* SnSrBa₃S₅ (Cm): r2SCAN (remark: doubtful) reflectivity at 589 nm 25.05 %, refractive index n (λ = 589 nm) 2.070, extinction coefficient κ (λ = 589 nm) 1.274
* ScLaO₄ (Cm): HSE06+BSE reflectivity at 589 nm 13.45 %, refractive index n (λ = 589 nm) 2.158
* GaAl₃Cu₈Y₂ (P4̄m2): PBEsol reflectivity at 589 nm 52.19 %, refractive index n (λ = 589 nm) 3.269, refractive index n (λ = 193 nm) 1.142, extinction coefficient κ (λ = 193 nm) 1.923
* Sn4S7O (R3): PBEsol reflectivity at 589 nm 42.80 %, refractive index n (λ = 589 nm) 3.632, refractive index n (λ = 193 nm) 1.658, extinction coefficient κ (λ = 193 nm) 2.309